Simulation summary

We ran r²SCAN+rVV10 on a loss peak (mostly the O-H stretch of OH bonded to Ga) in the infrared difference spectrum (after less before, reacting groups only, field normal to the surface, 20 cm-1 line width) of the step O-H* + HfCl4 → O-HfCl3* + HCl on amorphous InGaZnO4 with 6.9 OH per nm² (1.2 nm² cell) (remark: not checked against measurements; one small patch, and a learned potential made the glass; the product may have lower forms) and found that its decrease in IR intensity per cell (single-line equivalent, matched by peak height) is 7.9 km/mol.